DFT results

Calculations on the gas-phase reaction GeH3(NHMe) → GeH4 + HN=CH2 with transition-state theory on CCSD(T)//PBE0-D3(BJ) (remark: not checked against measurements) yield a log10[k∞(200 °C)/s⁻¹] of -26.0, a log10[k∞(300 °C)/s⁻¹] of -19.2 and a log10[k∞(400 °C)/s⁻¹] of -14.4.
Calculations on the gas-phase DI channel e⁻ + WOBr4 → 2e⁻ + WBr4⁺ + O with B2GP-PLYP-D3(BJ)//ωB97X-D3(BJ) (remark: not checked against measurements) yield a thermochemical onset at 0 K of 13.81 eV.
Calculations on a freestanding NW (wire axis ∥ [001], D = 0.48 nm) of dinickel silicide (Pnma) (modeled as a periodic Ni8Si4 cell of 12 atoms) with DFT (r2SCAN) (remark: magnetic here, unlike the bulk, perhaps spuriously) yield an average bond length change upon relaxation from the ideal cut of -3.2 % and a largest center-to-center distance between atoms across the nanowire of 3.3 Å.
Calculations on the Σ17 (410)[001] symmetric tilt grain boundary in rutile SnO2 with DFT (r2SCAN) (remark: a lower structure may exist; may depend on the cell's size) yield a r_max of interstitial sites (site centre to nearest nucleus) of 2.34 Å.
With optB88-vdW//r²SCAN+rVV10, we obtain for the reaction Ru(dmbd)(CO)3 → Ru(CO)3* + dmbd* (Ru(dmbd)(CO)3 = tricarbonyl(2,3-dimethylbutadiene)ruthenium) at a full inhibitor layer of 3-hexyne (bound by hexyne → C6H9* + ½ H2; 2.7 per nm²), less one molecule per cell, on clean Cu(111) (simulation cell cross-section 1.48 nm²) (remark: not checked against measurements; an unconfirmed saddle; the inhibitors move aside, over an unknown barrier) a TS energy relative to separated reactants of 0.37 eV and a barrier height measured from the adsorbed state of 1.39 eV.
With PBE0-D3(BJ)//ωB97X-D3(BJ), we obtain for the gas-phase dissociation ReOCl3 → ReOCl2 + Cl (remark: not checked against measurements) a bond dissociation energy (BDE) at 0 K of 3.22 eV.
Calculations on Tc on Si's site in alpha-quartz SiO2 (P3221) (charge +2, spin 1/2, about C2 symmetry, nucleus: Si with 4 O at 1.60 to 1.64 Å, 4.39 Å from the atom with the most spin, mean of 2 alike) with DD-PBE0 on HSE06 geometries (remark: the isotropic part lacks core polarization) yield a ²⁹Si isotropic hyperfine coupling constant of -0.16 MHz and a silicon-29 dipolar hyperfine coupling constant (A∥ − A_iso)/2 of -0.18 MHz.
With DFT (r2SCAN), we obtain for an interstitial Cl atom (Cl_i) in normal spinel magnesium aluminium oxide (remark: this charge state isn't settled) a nearest-neighbour distance dNN of Cl (neighbour: O), charge +3 of 1.60 Å.
Calculations on gaseous SnMe(vinyl)⁺ (doublet, cation of: methyl(vinyl)tin) with ωB97X-D3(BJ) yield a shortest Sn–C bond length (central atom to ligand) of 2.094 Å, a longest centre–ligand distance r_max(Sn–C) of 2.134 Å and a θ_C-Sn-C of 119 deg.
With harmonic transition-state theory on optB88-vdW//rev-vdW-DF2, we obtain for the reaction Al(C2H5)I2* → AlI2* + C2H5* on Al-terminated Al3Ta(110) (remark: the same calculation in rev-vdW-DF2 missed its lab check on barriers) a log10 kf(200 °C) in s⁻¹ of 4.9, a log10 kf(300 °C) in s⁻¹ of 6.2, a log10 kf(400 °C) in s⁻¹ of 7.2, a log10 of the reverse rate constant in s⁻¹ at 300 °C, per site at unit coverages of 9.4 and a log10 of the reaction probability per incident gas molecule at 300 °C of 0.0.
With rev-vdW-DF2//r²SCAN+rVV10, we obtain for bis(ethylcyclopentadienyl)ruthenium adsorbed on a full inhibitor layer of pivalic acid (bound by tBuCOOH → C5H9O2* + ½ H2; 3.8 per nm²), less one molecule per cell, on bare Ru(0001) (1.57 nm² cell) (remark: not checked against measurements; the inhibitors move aside, over an unknown barrier) a non-dissociative adsorption energy (negative if bound) of -0.51 eV.
With PBE0-D4//rev-vdW-DF2, we obtain for solid C2H8Br2Si2 (SMILES Br[SiH2]CC[SiH2]Br) (orthorhombic molecular crystal in Pbca with 4 formula units in the unit cell) (remark: the same calculation in rev-vdW-DF2 missed its lab check on differences between like compounds) a static energy of sublimation ΔE_sub, phonons and molecular vibrations excluded of 81.3 kJ mol⁻¹, an enthalpy change on sublimation at 298 K of 76.6 kJ mol⁻¹ and a static sublimation energy (D4 dispersion term only) of 80.8 kJ mol⁻¹.
With r²SCAN+rVV10//rev-vdW-DF2, we obtain for TiHI3* on Al-terminated Al3Ti(110) (remark: the same calculation in rev-vdW-DF2 missed its lab check) a ΔEf (vs. Ti(s), HI(g), H2(g)) of -6.22 eV.
Calculations on the β-Si3N4(0001) surface with NH2 and NH densities of 6.0 and 6.0 per nm², after 4.0 HF per nm² were adsorbed (1.50 nm^2 surface supercell) with r²SCAN+rVV10 (remark: from a provisional projection) yield an avg. ICOHP (Si–N back bonds, intact), before modification, surface Si binding 1 added F of -8.21 eV and a mean ICOHP per intact Si–N back bond in the modified surface, surface Si carrying 1 added F of -8.47 eV.
Calculations on a 2-atom In cluster on bare AlN(10-10) (unreacted with the surface) with r²SCAN+rVV10 (remark: this method missed its lab check) yield an energy of the heaped or upright form less the flat-lying form of 1.02 eV.
Calculations on a Ga atom (bonded to 4 O; 3.17 Å from the defect) at an O vacancy holding two H (charge 0; as two H on metals; the missing O was bonded to 2 In, 1 Ga and 1 Zn; nearest metals In at 2.1 Å, In at 2.1 Å, Ga at 2.3 Å, Zn at 2.8 Å and Ga at 3.3 Å) in amorphous In-Ga-Zn oxide (In:Ga:Zn = 3:1:2) with DFT (r2SCAN) (remark: not checked against measurements; a learned potential made the glass; includes a lasting rearrangement of the glass; with the core hole its sign may differ) yield a Ga 1s BE shift (initial state only) vs. mean Ga BE of the defect-free film of -0.12 eV and a ΔEB(Ga 1s, initial state) with respect to the same site in the defect-free cell of 0.17 eV.